Relaxed structures from a DFT study of the reaction SiH2Cl2 → SiH2Cl* + Cl* (dissociative adsorption) on bare Pd(111)

They can include metastable forms and reference structures, such as a clean host or a free molecule. Learned potentials proposed many of the starting structures, and made any amorphous part.

A slab (Cl2H2Pd64Si, net moment 23.4 μB), relaxed in r2SCAN+rVV10 with the first 32 atoms held:
69
Lattice="11.0037 0 0 -5.5019 9.5295 0 0 0 25" pbc="T T F"
Pd 0 1.589 6
Pd 2.751 1.589 6
Pd 5.503 1.589 6
Pd 8.254 1.589 6
Pd -1.375 3.971 6
Pd 1.375 3.971 6
Pd 4.127 3.971 6
Pd 6.878 3.971 6
Pd -2.751 6.354 6
Pd 0 6.354 6
Pd 2.751 6.354 6
Pd 5.503 6.354 6
Pd -4.127 8.736 6
Pd -1.376 8.736 6
Pd 1.375 8.736 6
Pd 4.127 8.736 6
Pd 1.375 0.794 8.246
Pd 4.127 0.794 8.246
Pd 6.878 0.794 8.246
Pd 9.629 0.794 8.246
Pd 0 3.177 8.246
Pd 2.751 3.177 8.246
Pd 5.503 3.177 8.246
Pd 8.254 3.177 8.246
Pd -1.375 5.559 8.246
Pd 1.375 5.559 8.246
Pd 4.127 5.559 8.246
Pd 6.878 5.559 8.246
Pd -2.751 7.942 8.246
Pd 0 7.942 8.246
Pd 2.751 7.942 8.246
Pd 5.503 7.942 8.246
Pd 0.003 0.004 10.476
Pd 2.755 0.004 10.466
Pd 5.506 0 10.467
Pd -1.368 2.384 10.482
Pd 1.38 2.389 10.489
Pd 4.127 2.391 10.481
Pd 6.88 2.382 10.468
Pd -2.745 4.761 10.475
Pd 0.01 4.762 10.488
Pd 2.764 4.77 10.536
Pd 5.499 4.76 10.48
Pd -4.123 7.147 10.463
Pd -1.369 7.146 10.465
Pd 1.385 7.139 10.48
Pd 4.123 7.144 10.48
Pd 2.754 9.528 10.468
Pd 2.765 1.551 12.725
Pd 5.516 1.57 12.72
Pd 8.248 1.578 12.723
Pd 6.898 3.968 12.718
Pd -2.74 6.355 12.721
Pd -0.018 6.375 12.723
Pd 5.544 6.372 12.709
Pd -4.113 8.734 12.723
Pd -1.37 8.732 12.722
Pd 1.373 8.747 12.721
Pd 4.14 8.743 12.72
Pd 0.004 1.553 12.765
Pd -1.396 3.981 12.762
Pd 1.384 3.968 12.821
Pd 4.161 3.951 12.821
Pd 2.758 6.382 12.822
H -0.067 3.129 13.579
Si 2.669 4.72 14.637
Cl 4.503 3.859 15.38
Cl 2.842 6.735 15.39
H 1.732 4.177 15.651

A slab (Cl2H2Pd64Si, net moment 23.4 μB), relaxed in r2SCAN+rVV10 with the first 32 atoms held:
69
Lattice="11.0037 0 0 -5.5019 9.5295 0 0 0 25" pbc="T T F"
Pd 0 1.589 6
Pd 2.751 1.589 6
Pd 5.503 1.589 6
Pd 8.254 1.589 6
Pd -1.375 3.971 6
Pd 1.375 3.971 6
Pd 4.127 3.971 6
Pd 6.878 3.971 6
Pd -2.751 6.354 6
Pd 0 6.354 6
Pd 2.751 6.354 6
Pd 5.503 6.354 6
Pd -4.127 8.736 6
Pd -1.376 8.736 6
Pd 1.375 8.736 6
Pd 4.127 8.736 6
Pd 1.375 0.794 8.246
Pd 4.127 0.794 8.246
Pd 6.878 0.794 8.246
Pd 9.629 0.794 8.246
Pd 0 3.177 8.246
Pd 2.751 3.177 8.246
Pd 5.503 3.177 8.246
Pd 8.254 3.177 8.246
Pd -1.375 5.559 8.246
Pd 1.375 5.559 8.246
Pd 4.127 5.559 8.246
Pd 6.878 5.559 8.246
Pd -2.751 7.942 8.246
Pd 0 7.942 8.246
Pd 2.751 7.942 8.246
Pd 5.503 7.942 8.246
Pd -1.371 2.376 10.474
Pd 1.374 2.381 10.472
Pd 4.127 2.381 10.463
Pd 6.882 2.38 10.468
Pd -2.746 4.764 10.47
Pd 0.003 4.765 10.466
Pd 2.752 4.773 10.476
Pd 5.505 4.766 10.468
Pd -4.127 7.15 10.474
Pd -1.371 7.146 10.466
Pd 1.388 7.149 10.507
Pd 4.119 7.145 10.505
Pd -2.75 9.525 10.473
Pd 0.009 9.522 10.474
Pd 2.746 9.519 10.508
Pd 5.498 9.525 10.495
Pd 2.765 1.592 12.717
Pd 5.501 1.602 12.714
Pd 8.257 1.629 12.733
Pd -1.372 3.966 12.725
Pd 1.377 3.959 12.718
Pd 4.142 3.954 12.716
Pd 6.889 3.97 12.723
Pd -2.746 6.348 12.725
Pd -0.03 6.327 12.718
Pd 5.544 6.326 12.728
Pd -1.382 8.733 12.716
Pd 0.009 1.613 12.775
Pd 2.767 6.318 12.814
Pd -4.095 8.722 12.773
Pd 4.138 8.732 12.829
Pd 1.359 8.76 12.808
H 0.09 0.044 13.596
Si 2.811 8.015 14.634
Cl 2.755 5.998 15.383
Cl 0.92 8.762 15.367
H 3.703 8.626 15.65

A slab (Cl2H2Pd64Si, net moment 23.4 μB), relaxed in r2SCAN+rVV10 with the first 32 atoms held:
69
Lattice="11.0037 0 0 -5.5019 9.5295 0 0 0 25" pbc="T T F"
Pd 0 1.588 6
Pd 2.751 1.588 6
Pd 5.502 1.588 6
Pd 8.254 1.588 6
Pd -1.376 3.971 6
Pd 1.376 3.971 6
Pd 4.127 3.971 6
Pd 6.878 3.971 6
Pd -2.751 6.354 6
Pd 0 6.354 6
Pd 2.751 6.354 6
Pd 5.502 6.354 6
Pd -4.127 8.736 6
Pd -1.376 8.736 6
Pd 1.376 8.736 6
Pd 4.127 8.736 6
Pd 1.376 0.794 8.246
Pd 4.127 0.794 8.246
Pd 6.878 0.794 8.246
Pd 9.629 0.794 8.246
Pd 0 3.177 8.246
Pd 2.751 3.177 8.246
Pd 5.502 3.177 8.246
Pd 8.254 3.177 8.246
Pd -1.376 5.56 8.246
Pd 1.376 5.56 8.246
Pd 4.127 5.56 8.246
Pd 6.878 5.56 8.246
Pd -2.751 7.942 8.246
Pd 0 7.942 8.246
Pd 2.751 7.942 8.246
Pd 5.502 7.942 8.246
Pd -1.371 2.378 10.474
Pd 1.374 2.383 10.472
Pd 4.127 2.382 10.463
Pd 6.882 2.38 10.468
Pd -2.746 4.766 10.469
Pd 0.003 4.767 10.466
Pd 2.752 4.774 10.477
Pd 5.506 4.767 10.467
Pd -1.371 7.147 10.466
Pd 1.389 7.149 10.508
Pd 4.119 7.146 10.503
Pd -4.127 7.152 10.474
Pd -2.749 9.527 10.473
Pd 0.01 9.522 10.475
Pd 2.747 9.521 10.506
Pd 5.499 9.528 10.496
Pd 2.765 1.597 12.716
Pd 5.499 1.605 12.714
Pd 8.257 1.633 12.735
Pd -1.371 3.97 12.725
Pd 1.376 3.965 12.717
Pd 4.14 3.96 12.715
Pd 6.889 3.971 12.722
Pd -0.03 6.332 12.72
Pd 5.541 6.329 12.725
Pd -2.747 6.35 12.723
Pd -1.382 8.735 12.716
Pd 0.01 1.618 12.776
Pd 2.762 6.325 12.812
Pd -4.094 8.726 12.771
Pd 4.137 8.738 12.822
Pd 1.358 8.763 12.809
H 0.087 0.046 13.593
Si 2.8 8.089 14.641
Cl 2.743 6.073 15.38
Cl 0.917 8.837 15.389
H 3.697 8.698 15.654

A slab (Cl2H2Pd64Si, net moment 23.7 μB), relaxed in r2SCAN+rVV10 with the first 32 atoms held:
69
Lattice="11.0037 0 0 -5.5019 9.5295 0 0 0 25" pbc="T T F"
Pd 0 1.589 6
Pd 2.751 1.589 6
Pd 5.503 1.589 6
Pd 8.254 1.589 6
Pd -1.375 3.971 6
Pd 1.375 3.971 6
Pd 4.127 3.971 6
Pd 6.878 3.971 6
Pd -2.751 6.354 6
Pd 0 6.354 6
Pd 2.751 6.354 6
Pd 5.503 6.354 6
Pd -4.127 8.736 6
Pd -1.376 8.736 6
Pd 1.375 8.736 6
Pd 4.127 8.736 6
Pd 1.375 0.794 8.246
Pd 4.127 0.794 8.246
Pd 6.878 0.794 8.246
Pd 9.629 0.794 8.246
Pd 0 3.177 8.246
Pd 2.751 3.177 8.246
Pd 5.503 3.177 8.246
Pd 8.254 3.177 8.246
Pd -1.375 5.559 8.246
Pd 1.375 5.559 8.246
Pd 4.127 5.559 8.246
Pd 6.878 5.559 8.246
Pd -2.751 7.942 8.246
Pd 0 7.942 8.246
Pd 2.751 7.942 8.246
Pd 5.503 7.942 8.246
Pd -0.001 0.007 10.494
Pd -1.37 2.383 10.472
Pd 1.377 2.382 10.467
Pd 4.13 2.383 10.467
Pd 6.881 2.377 10.471
Pd -2.73 4.752 10.504
Pd 0.002 4.773 10.501
Pd 2.735 4.758 10.517
Pd 5.505 4.761 10.467
Pd -1.364 7.141 10.492
Pd 1.381 7.14 10.495
Pd 4.116 7.135 10.494
Pd 6.879 7.138 10.461
Pd -2.748 9.52 10.466
Pd 0 9.528 10.472
Pd 2.757 9.526 10.471
Pd 0.008 1.497 12.734
Pd 2.781 1.557 12.711
Pd 5.503 1.594 12.733
Pd 8.246 1.589 12.726
Pd 1.439 3.931 12.746
Pd 4.172 3.938 12.73
Pd 6.862 3.963 12.728
Pd 5.54 6.343 12.729
Pd -2.786 6.362 12.73
Pd -4.113 8.703 12.722
Pd 4.138 8.722 12.735
Pd -1.387 8.756 12.734
Pd 1.379 8.809 12.742
Pd -1.437 3.974 12.758
Pd -0.066 6.345 12.809
Pd 2.836 6.312 12.817
H 2.768 6.104 14.445
Si 1.413 7.263 14.366
H -0.018 6.332 14.487
Cl -0.022 3.078 14.564
Cl 1.526 7.837 16.325

A slab (Cl2H2Pd64Si, net moment 23.3 μB), relaxed in r2SCAN+rVV10 with the first 32 atoms held:
69
Lattice="11.0037 0 0 -5.5019 9.5295 0 0 0 25" pbc="T T F"
Pd 0 1.589 6
Pd 2.751 1.589 6
Pd 5.503 1.589 6
Pd 8.254 1.589 6
Pd -1.375 3.971 6
Pd 1.375 3.971 6
Pd 4.127 3.971 6
Pd 6.878 3.971 6
Pd -2.751 6.354 6
Pd 0 6.354 6
Pd 2.751 6.354 6
Pd 5.503 6.354 6
Pd -4.127 8.736 6
Pd -1.376 8.736 6
Pd 1.375 8.736 6
Pd 4.127 8.736 6
Pd 1.375 0.794 8.246
Pd 4.127 0.794 8.246
Pd 6.878 0.794 8.246
Pd 9.629 0.794 8.246
Pd 0 3.177 8.246
Pd 2.751 3.177 8.246
Pd 5.503 3.177 8.246
Pd 8.254 3.177 8.246
Pd -1.375 5.559 8.246
Pd 1.375 5.559 8.246
Pd 4.127 5.559 8.246
Pd 6.878 5.559 8.246
Pd -2.751 7.942 8.246
Pd 0 7.942 8.246
Pd 2.751 7.942 8.246
Pd 5.503 7.942 8.246
Pd 5.504 0 10.463
Pd -1.373 2.381 10.468
Pd 1.377 2.382 10.467
Pd 4.128 2.386 10.465
Pd 6.881 2.386 10.475
Pd -2.753 4.767 10.484
Pd 0.003 4.764 10.468
Pd 2.756 4.774 10.48
Pd 5.503 4.771 10.489
Pd -1.377 7.143 10.475
Pd 1.383 7.143 10.479
Pd 6.873 7.144 10.489
Pd 4.119 7.152 10.537
Pd -2.752 9.527 10.465
Pd 2.759 9.526 10.479
Pd 5.497 9.522 10.481
Pd 0.016 1.6 12.721
Pd 2.758 1.585 12.723
Pd 5.5 1.587 12.722
Pd 8.252 1.596 12.719
Pd 4.124 3.933 12.725
Pd -1.357 3.961 12.724
Pd 1.374 3.953 12.721
Pd -0.007 6.351 12.719
Pd -1.374 8.738 12.722
Pd -4.094 8.758 12.726
Pd 1.346 8.753 12.707
Pd 6.883 3.934 12.765
Pd 2.73 6.332 12.821
Pd 5.508 6.35 12.82
Pd -2.715 6.367 12.765
Pd 4.135 8.765 12.822
H 6.968 5.507 13.574
Si 4.212 7.097 14.632
Cl 2.38 6.237 15.384
Cl 4.039 9.113 15.385
H 5.153 6.554 15.641

A slab (Cl2H2Pd64Si, net moment 22.2 μB), relaxed in r2SCAN+rVV10 with the first 32 atoms held:
69
Lattice="11.0037 0 0 -5.5019 9.5295 0 0 0 25" pbc="T T F"
Pd 0 1.588 6
Pd 2.751 1.588 6
Pd 5.502 1.588 6
Pd 8.254 1.588 6
Pd -1.376 3.971 6
Pd 1.376 3.971 6
Pd 4.127 3.971 6
Pd 6.878 3.971 6
Pd -2.751 6.354 6
Pd 0 6.354 6
Pd 2.751 6.354 6
Pd 5.502 6.354 6
Pd -4.127 8.736 6
Pd -1.376 8.736 6
Pd 1.376 8.736 6
Pd 4.127 8.736 6
Pd 1.376 0.794 8.246
Pd 4.127 0.794 8.246
Pd 6.878 0.794 8.246
Pd 9.629 0.794 8.246
Pd 0 3.177 8.246
Pd 2.751 3.177 8.246
Pd 5.502 3.177 8.246
Pd 8.254 3.177 8.246
Pd -1.376 5.56 8.246
Pd 1.376 5.56 8.246
Pd 4.127 5.56 8.246
Pd 6.878 5.56 8.246
Pd -2.751 7.942 8.246
Pd 0 7.942 8.246
Pd 2.751 7.942 8.246
Pd 5.502 7.942 8.246
Pd 5.508 0.002 10.483
Pd -1.372 2.381 10.47
Pd 1.379 2.388 10.48
Pd 4.129 2.381 10.488
Pd 6.877 2.382 10.484
Pd 0.009 4.762 10.479
Pd 2.752 4.763 10.506
Pd 5.5 4.762 10.494
Pd 8.251 4.758 10.477
Pd -1.376 7.144 10.466
Pd 1.377 7.148 10.487
Pd 4.125 7.144 10.494
Pd 6.873 7.142 10.472
Pd -2.752 9.528 10.466
Pd 2.753 9.526 10.484
Pd 5.498 9.528 10.478
Pd 2.744 1.547 12.729
Pd 0.012 1.592 12.726
Pd 8.281 1.598 12.731
Pd -1.361 3.97 12.725
Pd -2.749 6.351 12.724
Pd -0.034 6.358 12.727
Pd 5.532 6.365 12.748
Pd -4.123 8.73 12.726
Pd -1.379 8.727 12.722
Pd 5.509 1.549 12.765
Pd 4.14 3.932 12.811
Pd 1.376 3.965 12.793
Pd 6.921 3.979 12.767
Pd 2.731 6.374 12.81
Pd 1.355 8.75 12.764
Pd 4.159 8.761 12.768
H 5.587 3.126 13.595
H 2.759 8.02 13.601
Si 3.041 4.927 14.521
Cl 1.54 4.059 15.681
Cl 4.322 5.666 15.965
